First-principles data

crystal & symmetry & case & method & remark & result \\
\hline
zinc-blende ZnSe & F-43m & In on Zn's site next to a vacancy of Zn, charge -1, atom: Se with 3 Zn at 2.38 to 2.39 Å, 2.3 Å from the defect & r²SCAN & - & Se Bader charge q (ground state) -0.74 e; Bader charge difference Δq of Se (defective minus pristine crystal) 0.06 e \\
Re + Os system (two neutral atoms in free space) & - & lowest-energy state found, zero impact parameter, as a function of c.m. collision energy & scalar-relativistic Hartree-Fock & not checked against measurements & distance of closest approach r_0 at E = 300 eV 0.992 angstrom; distance of closest approach r_0 at E = 1000 eV 0.765 angstrom; distance of closest approach r_0 at E = 3000 eV 0.582 angstrom \\
the reaction AlClF2* → AlClF* + F* on Al/Ru-terminated RuAl(110) & - & - & rev-vdW-DF2 & this method puts whole depositions too far uphill & reaction energy E_rxn, non-interacting separate adsorbates 0.56 eV \\
MoO(OH)I2* dissociation into MoOI2* and OH* on Mo(111) & - & - & RPBE//rev-vdW-DF2 & - & intrinsic activation energy of the surface step, from the adsorbed reactant 0.23 eV \\
zinc-blende GaP & F-43m & Si on Ga's site next to Si on Ga's site, charge +1, C2v symmetry, local vibrational mode: the highest of 6, shared by the defect's Si and Si & r²SCAN & - & angle between ⟨110⟩ and the displacement of the other of the two Si atoms in the defect 2 ° \\
3C-SiC & F-43m & B on Si's site next to C on Si's site, 3C polytype, charge 0, spin 1/2, about Cs symmetry, nucleus: Si with 4 C at 1.87 to 1.91 Å, 1.91 Å from the atom with the most spin, mean of 2 alike & HSE & - & ∫(ρ↑ − ρ↓) dV over the atom's Voronoi cell 0.008 electrons; s contribution to the site's PAW-sphere spin magnetisation -0.003 electrons; p contribution to the site's PAW-sphere spin magnetisation -0.008 electrons; d-orbital spin population in the atom's PAW sphere 0.010 electrons \\
amorphous In-Zn-O with In:Zn = 1:2 & - & O atom (bonded to 1 In and 3 Zn; 2.85 Å from the defect) at an O vacancy holding one H (charge -1; as H on metal; the missing O was bonded to 1 In and 3 Zn; nearest metals Zn at 1.9 Å, Zn at 2.1 Å, In at 2.3 Å, Zn at 2.4 Å and Zn at 2.8 Å) & HSE06 on r2SCAN geometries & such values missed their lab check; a learned potential made the glass; it may ionize in a larger cell; metals trap two of the electrons, and in HSE06 such forms are almost never as stable as charge +1 & nuclear quadrupole coupling constant C_Q of ¹⁷O -1.54 MHz \\
wurtzite GaN & P63mc & Mn on Ga's site next to Sc on Ga's site, charge +2, spin 1, about Cs symmetry, nucleus: N with 1 Mn at 1.80 Å and 3 Ga at 2.04 Å, 1.8 Å from the atom with the most spin, mean of 2 alike & HSE & - & smallest-magnitude principal value of the ¹⁴N hyperfine tensor -0.55 MHz; intermediate-magnitude principal value of the ¹⁴N hyperfine tensor -0.98 MHz; largest-magnitude principal value of the ¹⁴N hyperfine tensor -8.20 MHz; core-polarization contribution to the ¹⁴N isotropic hyperfine coupling constant 2.27 MHz \\
zinc- and hafnium-codoped wurtzite Al0.75Sc0.25N, with 4.17% and 4.17% of cation sites occupied, respectively & - & zero stress, single Al32Sc12Hf2Zn2N48 SQS, lowest-energy unconstrained switching path found, 48 f.u. reversed & r²SCAN & not checked against measurements & polarization switching barrier 66.4 meV per formula unit \\
Si2Ta & P6222, no. 180 & substitutional La impurity at the Ta site, Δμ_i ≤ 0 and vacancy E_f ≥ 0 as the only bounds on the rich limits, no limits from other compounds & RPBE on r2SCAN geometries & not checked against measurements & dissolution energy of La from bulk La (Ta-rich) 3.78 eV; dissolution energy of La from bulk La (Si-rich) 2.45 eV \\
α-cristobalite SiO2(101) with 4.9 single silanols per nm², then modified (OH replaced by Cl: 1.2 per nm²) & - & recoil ejection of Si from the surface, silicon at a depth of 2.77 Å from the slab's highest atom, attached through 4 Si–O bonds, recoiling perpendicularly outward, 0 K, 1.63 nm² cell & r²SCAN & not checked against measurements & neutral Si removal energy at frozen geometry 21.56 eV \\
HfO4Zr & Pc, no. 7 & pair made of a substitutional W impurity at the Hf site and a substitutional Y impurity at the Hf site, polar orthorhombic phase, Hf and Zr in alternate (001) planes, charge 0, spin 1/2, about C1 symmetry, nucleus: O with 1 W at 2.07 Å, 2 Zr at 2.17 to 2.33 Å and 1 Hf at 2.29 Å, 2.07 Å from the atom with the most spin & PBEsol on HSE06 geometries & - & ¹⁷O A_iso 1.61 MHz; anisotropic part b of the ¹⁷O hyperfine interaction (A∥ = a_iso + 2b) -4.62 MHz; ¹⁷O NQCC -1.92 MHz; ∫(ρ↑ − ρ↓) dV over the atom's Voronoi cell 0.043 electrons \\